amorphous-phase InGaZnO₄, O atom (bonded to 2 Ga and 1 Zn; 2.52 Å from the defect) at an O vacancy holding one H (charge -1; as H on metal; the missing O was bonded to 2 Ga and 2 Zn; nearest metals Zn at 2.0 Å, Ga at 2.0 Å, Zn at 2.0 Å, Ga at 2.4 Å and Zn at 3.3 Å)
functional: HSE06 on r²SCAN geometries
remark: such values missed their lab check; a learned potential made the glass; metals trap two of the electrons, and in HSE06 such forms are almost never as stable as charge +1
electric quadrupole coupling constant C_Q of the O-17 nucleus: 3.61 MHz